Simulation summary

Within HSE06 on r²SCAN geometries, Nb on Si's site at the Si core of the basal 30° Shockley partial in SiC (P6_3mc) (4H polytype, Burgers vector 1/3⟨1-100⟩, line along ⟨11-20⟩, glide plane (0001), core structure: glide set, with its core atoms paired along the line, one defect per 12.3 Å of line) (remark: not checked against measurements) is found to have a ground-state charge of the core-segregated defect with EF at the middle of the band gap of 1 e, a stable q (bulk site, EF − EV = Eg/2) of 1 e, a (+1/0) transition level above the bulk valence band maximum for the defect at the dislocation core of 1.72 eV, a (0/-1) transition level above the bulk valence band maximum for the defect at the dislocation core of 2.84 eV, a bulk defect level (+1/0) above Ev of 2.09 eV and a bulk defect level (0/-1) above Ev of 2.82 eV.